Calculated properties

* an N dangling bond (backed by two Ga and one Al) near the interface of Si3N4 on the polar faces of Al0.25Ga0.75N, 1.0 Å into the Al0.25Ga0.75N from interface 2, the N face, (000-1), of Al0.25Ga0.75N against Si3N4, total charge 0, reaction: N-H + H′2 → N-H′ + HH′: DFT-r2SCAN (remark: one path at one site in one model; an end point may not be fully relaxed; more than one step, with one saddle converged; not checked against measurements) energy of the transition state relative to the neutral passivated site alone and H2 in the gas 2.41 eV
* N dangling bond (backed by two Si) near the interface of Si₃N₄ on the polar faces of GaN, 2.4 Å into the amorphous Si3N4 from interface 2, the N face, (000-1), of GaN against Si3N4, total charge 0, reaction: N-H + H′2 → N-H′ + HH′: HISS (remark: one path at one site in one model; an end point may not be fully relaxed; more than one step, with one saddle converged; not checked against measurements) energy of the transition state relative to the neutral passivated site alone and H2 in the gas 1.56 eV
* N dangling bond (backed by three Ga) near the interface of Al₂O₃ on Al₀.₂₅Ga₀.₇₅N(0001), 1.0 Å into the Al0.25Ga0.75N from interface 2, the N face, (000-1), of Al0.25Ga0.75N against Al2O3, total charge 0, reaction: N-H + H′2 → N-H′ + HH′: HISS (remark: one path at one site in one model; more than one step, with one saddle converged; not checked against measurements) energy of the transition state relative to the neutral passivated site alone and H2 in the gas 2.96 eV
* Si dangling bond back-bonded to two Si and one O near the interface of the HfO₂/SiO₂/Si(001) stack, 0.6 Å into the Si from interface 1, the upper (001) face of Si against SiO2, total charge 0, reaction: Si-H + H′2 → Si-H′ + HH′: HISS (remark: one path at one site in one model; more than one step, with one saddle converged; the same calculation in HSE06 missed its lab check) energy of the transition state relative to the neutral passivated site alone and H2 in the gas 2.51 eV
* a Si dangling bond (backed by two Ge and one O) near the interface of HfO2/SiO2 on Si0.75Ge0.25(001) strained to Si, 0.4 Å into the Si0.75Ge0.25 from interface 4, the lower (001) face of Si0.75Ge0.25 against SiO2, total charge 0, reaction: Si-H + H′2 → Si-H′ + HH′: r2SCAN+rVV10 (remark: one path at one site in one model; the same calculation in HSE06 missed its lab check) energy of the transition state relative to the neutral passivated site alone and H2 in the gas 2.07 eV, energy of the final state relative to the neutral passivated site alone and H2 in the gas -0.27 eV
* Si2N• center near the Si₂N₂O/Si(001) interface, 4.6 Å into the amorphous Si2N2O from interface 1, total charge 0, reaction: N-H + H′2 → N-H′ + HH′: DFT-r2SCAN (remark: one path at one site in one model; more than one step, with one saddle converged; not checked against measurements) energy of the transition state relative to the neutral passivated site alone and H2 in the gas 2.11 eV
* a Ge dangling bond (backed by two Ge and one O) near the interface of GeO2 on Ge(001), 0.9 Å into the Ge from interface 1, total charge 0, reaction: Ge-H + H′2 → Ge-H′ + HH′: r2SCAN+rVV10 (remark: one path at one site in one model; an end point may not be fully relaxed; more than one step, with one saddle converged; not checked against measurements) energy of the transition state relative to the neutral passivated site alone and H2 in the gas 2.72 eV
* O dangling bond (backed by one Si) near the interface of SiO2 on Si(001), 3.8 Å into the amorphous SiO2 from interface 1, total charge 0, reaction: O-H + H′2 → O-H′ + HH′: RPBE (remark: one path at one site in one model; the same calculation in HSE06 missed its lab check) energy of the transition state relative to the neutral passivated site alone and H2 in the gas 2.91 eV, energy of the final state relative to the neutral passivated site alone and H2 in the gas 0.12 eV
* Ga dangling bond with two As and one O back-bond near the Al₂O₃/cation-terminated In₀.₅Ga₀.₅As(001) interface, 0.5 Å into the In0.5Ga0.5As from interface 2, the lower cation-terminated (001) face of In0.5Ga0.5As against Al2O3, total charge 0, reaction: Ga-H + H′2 → Ga-H′ + HH′: HISS (remark: one path at one site in one model; not checked against measurements) energy of the transition state relative to the neutral passivated site alone and H2 in the gas 1.09 eV, energy of the final state relative to the neutral passivated site alone and H2 in the gas 0.21 eV